Compound & Space group & Case & Method & Remark & Result \\
\hline
NiSi & Pnma & Au on Ni's site, rich limits set by the pure elements or spontaneous vacancies, ignoring other compounds & r²SCAN & not checked against measurements & dissolution energy of Au from bulk Au (Ni-rich) 1.85 eV; dissolution energy of Au from bulk Au (Si-rich) 0.91 eV \\
an adlayer of atomic H on Co/Si-terminated CoSi2(110) & - & 1.21 nm² cell & rev-vdW-DF2 & - & work function Φ at 0.8 nm⁻² 5.06 eV; Bader net charge per adsorbed species (mean) at 0.8/nm² -0.48 e; work function Φ at 4.9 nm⁻² 4.97 eV; Bader net charge per adsorbed species (mean) at 4.9/nm² -0.46 e; work function Φ at 7.4 nm⁻² 4.97 eV; Bader net charge per adsorbed species (mean) at 7.4/nm² -0.47 e \\
surface step CH$_3$C(CH)C(CH$_3$)CHO* + O* → CH$_3$C(C)C(CH$_3$)CHO* + OH* on the (10$\bar{1}$5) face of ruthenium & - & - & rev-vdW-DF2 & this method missed its lab check & activation energy relative to the separately adsorbed reactants 1.17 eV \\
appearance of I⁺ from gaseous GaFI under electron impact (co-products: GaF + 2 e⁻) & - & - & CCSD(T)//ωB97X-D3(BJ) & not checked against measurements & 0 K thermochemical threshold energy 10.90 eV \\
unmodified TiN (100) surface & - & ordered monolayer of the carboxylic acid C9H18O2 (R-COOH → RCOO* + ½ H2, R = octyl), 4.48 molecules per nm², 2 per cell & rev-vdW-DF2 & this kind of calculation missed its lab check; such changes were mostly too negative & work function shift relative to the uncoated surface 0.10 eV \\
NH$_2$/NH-terminated amorphous Si$_3$N$_4$ (4.3 NH$_2$/nm², 4.3 NH/nm²) & - & reaction N-H* + HfCl4 → N-HfCl3* + HCl at a full inhibitor layer of benzoic acid (bound by PhCOOH + NH2* → C7H5O2* + NH3; 4.3 per nm²), less one molecule per cell,, 1.16 nm² cell, gas at 10 Pa & transition-state theory on HSE06-D3(BJ)//r²SCAN+rVV10 & not checked against measurements; its edge-sharing tetrahedra may be unusually reactive; one patch of a glass that a learned potential made; the slab has a lower form; with estimated vibrations & log10 of net reaction events per site per second at 150 °C, disregarding competing reactions -12.6; log10 of net reaction events per site per second at 250 °C, disregarding competing reactions -10.6; log10 of net reaction events per site per second at 350 °C, disregarding competing reactions -9.2 \\
interstitial H in a stack of amorphous SiO2 between TiN(001) electrodes with 1.7 more O per nm² & - & 3.2 Å inside the electrode from interface 1, 8.6×10¹³ per cm² & r²SCAN & one site in one model & H–Ti bond length, the shortest bond of the H atom 1.74 Å; hydrogen Bader charge -0.39 e \\
clean (0001) face of Al$_2$O$_3$ in the alpha phase & - & surface Al atom (bonded to 3 O, and to Cl of the adsorbate; 0.3 Å above the adsorbate-free surface's top heavy atom) beside reacted SiCl4 (split into Cl3Si (on Al and O) and Cl (on Al)), coverage 0.73 per nm² & HSE06 ΔSCF on r²SCAN+rVV10 geometries & its lab check passed, but had no case like this; its calibration, in a metal, may not carry over; other products may be lower & Al 2p3/2 core-level binding energy (CLBE, from the surface's pre-adsorption vacuum level, aligned to one measured peak) 78.87 eV \\
MoO$_2$Br$_2$* on NH-precovered Mo(110), 10.7 NH nm⁻² & - & 1.12 nm² cell & RPBE//rev-vdW-DF2 & the same calculation in rev-vdW-DF2 missed its lab check on clean surfaces; the layer rearranges into a higher form than its reference, and a lower one may exist & energy of adsorption (negative = exothermic) -1.09 eV \\
I loss from adsorbed cyclo[CH(SiI)CHCHCHCH] to give adsorbed cyclo[CH(Si)CHCHCHCH] and adsorbed I on Sc/Si-terminated ScSi(010) (axes ordered c < a < b) & - & - & optB88-vdW//rev-vdW-DF2 & not checked against measurements; the program warned about an electronic state & reaction energy with each species adsorbed separately -1.75 eV \\
one added water molecule (whole or as two hydroxyls) in amorphous InGaZnO4 (cooled at 270 K/ps) & - & charge 0, as two hydroxyls, with O bonded to Ga at 1.88 Å, In at 2.14 Å, and O bonded to Ga at 1.90 Å, In at 2.24 Å & r²SCAN & a learned potential made the glass & maximum harmonic wavenumber ν̃_max of the defect atoms, host held fixed 3687 cm^-1; avg. Bader charge per atom of that O -1.29 e \\
HfCl4 adsorbed on bare monoclinic WO3(001) & - & coverage 0.92 per nm², intact & ωB97M-V//r²SCAN+rVV10 & not checked against measurements & adsorption energy, defined as E(adsorbate/surface) − E(surface) − E(free adsorbate) -1.53 eV \\